Q: What does r²SCAN+rVV10 give for the band of the C-C stretch of CH bonded to two C and Hf (the higher in wavenumber of 2 such; 2 modes per cell) at the reacting site before the step O-H* + O-Hf(C5H5)(NMe2)2* → (O)2Hf(C5H5)(NMe2)* + HNMe2 (earlier: HfCp(NMe2)3 binds at O-H and loses NMe2 as HNMe2) on amorphous SiO2 with 4.1 OH per nm² (1.5 nm² cell) (remark: not checked against measurements; one small patch, and a learned potential made the glass)?
A: The infrared intensity (per cell, field normal to the surface) is 0.0 km/mol.

Q: What does PBEsol give for the band of the wag of AsH2 bonded to Si (one mode per cell) at the reacting site after the step AsH3(g) → AsH2* + H* (at the two atoms of one dimer (bare Si and bare Ge)) on bare Si(001) slab with the (2×1) reconstruction (2.4 nm² cell) (remark: not checked against measurements; the product may have lower forms)?
A: The infrared intensity (per cell, field normal to the surface) is 3.7 km/mol.

Task: estimate the r²SCAN+rVV10 result for the band of the symmetric Si-H stretch of SiH3 bonded to Ge (one mode per cell) at the reacting site after the step SiH4(g) → SiH3* + H* (at two bonded surface atoms (bare Ge and bare Ge)) on otherwise hydrogen-covered germanium (110) face (1.4 nm² cell) (remark: not checked against measurements; this method's intensities are noisy on Si and Ge, and weak ones by twofold or more; the product may have lower forms).
Answer: infrared intensity (per cell, field normal to the surface) 30 km/mol

Task: estimate the r²SCAN+rVV10 result for the band of the bend of NH bonded to two Si (the higher in wavenumber of 2 such; 2 modes per cell) at the reacting site before the step N-H* + MoCl5 → N-MoCl4* + HCl on β-Si3N4(0001) with 6.0 NH2 and 6.0 NH per nm² (1.5 nm² cell) (remark: not checked against measurements).
Answer: infrared intensity (per cell, field normal to the surface) 24 km/mol

Q: What does PBEsol give for the band of the antisymmetric Mo-F stretch of F bonded to Mo (the lower in wavenumber of 2 such; 2 modes per cell) at the reacting site after the step O-MoF5* + H2O → O-MoF4(OH)* + HF (earlier: MoF6 binds at O-H and loses F as HF) on hydroxylated α-Al2O3(0001), with 15.3 bridging OH per nm² (1.4 nm² cell) (remark: not checked against measurements; the product may have lower forms; less sure, as it couples to atoms that were held)?
A: The infrared intensity (per cell, field normal to the surface) is 34 km/mol.

Task: estimate the r²SCAN+rVV10 result for the band of the Hf-Si stretch of Si bonded to three Ge and Hf (mixed with the motion of the slab's own bonds; Hf-Cl stretch of Cl bonded to Hf; one mode per cell) at the reacting site after the step Si-H* + HfCl4 → Si-HfCl3* + HCl on Si0.5Ge0.5(100)-(2×1), with one H on each dimer atom (1.2 nm² cell) (remark: not checked against measurements; this method's intensities are noisy on Si and Ge, and weak ones by twofold or more; one random arrangement of the alloy; the product may have lower forms; less sure, as it couples to atoms that were held).
Answer: infrared intensity (per cell, field normal to the surface) 7.4 km/mol

Q: What does r²SCAN+rVV10 give for the band of the rock of CH3 bonded to Si (mixed with the antisymmetric Si-C stretch of CH3 bonded to Si; the 3rd highest in wavenumber of 3 such; 2 modes per cell) at the reacting site after the step O-H* + SiMe3(NMe2) → O-SiMe3* + HNMe2 on hydroxylated MgO(111), with 13.1 bridging OH per nm² (0.9 nm² cell) (remark: not checked against measurements; the product may have lower forms)?
A: The infrared intensity (per cell, field normal to the surface) is 0.0 km/mol.

Task: estimate the PBEsol result for the band of the bend of NH bonded to three Al (the 2nd highest in wavenumber of 3 such; one mode per cell) at the reacting site after the step N-H* + HfCl4 → N-HfCl3* + HCl on AlN(10-10) with 1 ML NH2 atop surface Al and 1 ML H atop surface N (one per site) (0.9 nm² cell) (remark: not checked against measurements; the product may have lower forms; rough, from few k-points).
Answer: infrared intensity (per cell, summed over both in-plane directions) 370 km/mol

Q: What does PBEsol give for the band of the umbrella of CH3 bonded to Si (3 modes per cell) at the reacting site after the step O-H* + SiMe3(NMe2) → O-SiMe3* + HNMe2 on hydroxylated bixbyite In2O3(111) slab carrying 3.4 bridge-bonded OH per nm² (1.8 nm² cell) (remark: not checked against measurements; the product may have lower forms)?
A: The infrared intensity (per cell, field normal to the surface) is 19 km/mol.

Task: estimate the PBEsol result for the band of the torsion of OH bonded to Hf (mixed with the Hf-O stretch of OH bonded to Hf; one mode per cell) at the reacting site before the step OH* + aniline → NHPh* + H2O on hydroxylated monoclinic HfO2(-111), with 2.3 terminal OH and 2.3 bridging OH per nm² (1.3 nm² cell) (remark: not checked against measurements).
Answer: infrared intensity (per cell, field normal to the surface) 39 km/mol

Q: What does r²SCAN+rVV10 give for the band of the skeletal bend at Mo bonded to five F and three Ru (mixed with the skeletal bend at Ru bonded to F and 9 Ru; Ru-F stretch of F bonded to Mo and Ru; 5 modes per cell) at the reacting site after the step MoF6 → MoF5* + F* on uncovered (0001) face of ruthenium (1.0 nm² cell) (remark: not checked against measurements; the product may have lower forms)?
A: The infrared intensity (per cell, field normal to the surface) is 8.2 km/mol.

Task: estimate the rev-vdW-DF2 result for the band of the bend of OH bonded to two Zr (the lower in wavenumber of 2 such; 3 modes per cell) on hydroxylated m-ZrO2(-111) (per nm²: 2.3 terminal OH, 2.3 μ-OH, 2.3 H2O) (1.3 nm² cell) (remark: not checked against measurements).
Answer: infrared intensity (per cell, field normal to the surface) 160 km/mol

Task: estimate the PBEsol result for the band of the in-plane vibration of H bonded to three Mo (mixed with the up-and-down vibration of H bonded to three Mo; 2 modes per cell) at the reacting site after the step NH3 → NH2* + H* (NH3 dissociates at a bond to H) on uncovered (110) face of molybdenum (1.1 nm² cell) (remark: not checked against measurements; the product may have lower forms).
Answer: infrared intensity (per cell, field normal to the surface) 0.4 km/mol